Simulation summary

SiC: 4H-SiC with 2 C added, structure 3cbb56 / r2SCAN / energy relative to the starting structure -5.43 eV